We ran r²SCAN on TmNi4P2 (P42/mnm) and found that its reflectance at 450 nm is 41 %, its reflectance at 550 nm is 48 %, its reflectance at 633 nm is 53 % and its reflectance at 650 nm is 54 %.
We ran r²SCAN on Pd3S2 (C2/c, No. 15) and found that its reflectance at 450 nm is 42 %, its reflectance at 550 nm is 50 %, its reflectance at 633 nm is 54 % and its reflectance at 650 nm is 54 %.
When TmRhSn (P-62m, No. 189) is calculated with r²SCAN, the reflectance at 450 nm is 46 %, the reflectance at 550 nm is 46 %, the reflectance at 633 nm is 43 % and the reflectance at 650 nm is 43 %.
When Au4SnSb3 (Imm2, No. 44) is calculated with r²SCAN, the reflectance at 450 nm is 65 %, the reflectance at 550 nm is 71 %, the reflectance at 633 nm is 73 % and the reflectance at 650 nm is 73 %.
We ran r²SCAN on SnTa3Se6 (P63/mcm, No. 193) and found that its reflectance at 450 nm is 37 %, its reflectance at 550 nm is 33 %, its reflectance at 633 nm is 37 % and its reflectance at 650 nm is 37 %.
We ran r²SCAN on YRhPt4 (Cmmm, No. 65) and found that its reflectance at 450 nm is 61 %, its reflectance at 550 nm is 63 %, its reflectance at 633 nm is 66 % and its reflectance at 650 nm is 67 %.
We ran r²SCAN on Fe5Sn (Cmmm, No. 65) and found that its reflectance at 450 nm is 50 %, its reflectance at 550 nm is 54 %, its reflectance at 633 nm is 57 % and its reflectance at 650 nm is 57 %.
When PtCu2Au (P4/mmm, No. 123) is calculated with r²SCAN, the reflectance at 450 nm is 57 %, the reflectance at 550 nm is 62 %, the reflectance at 633 nm is 63 % and the reflectance at 650 nm is 64 %.